Simulation summary

When the (211) surface of Hf2Ge (I4/mcm) is calculated with DFT-r2SCAN, the surface energy is 2.07 J/m2.